Calculated properties

hafnium zirconium oxide (HfZr2O) [Pnna] | r²SCAN | elastic tensor component C44: 79.5 GPa | elastic tensor component C55: 47.5 GPa | elastic tensor component C66: 84.5 GPa
C16H12N2 [P21/c] | r2SCAN+rVV10 | calculated energy band gap: 3.8 eV
PdPtAgIn intermetallic [F-43m] | r²SCAN | Bader partial charge averaged over Pd sites: -0.27 e | Bader partial charge averaged over Pt sites: -0.71 e | Bader partial charge averaged over Ag sites: 0.12 e | Bader partial charge averaged over In sites: 0.86 e
Rh2CdIn [Fm-3m] | r²SCAN | Bader partial charge averaged over Rh sites: -0.54 e | Bader partial charge averaged over Cd sites: 0.40 e | Bader partial charge averaged over In sites: 0.68 e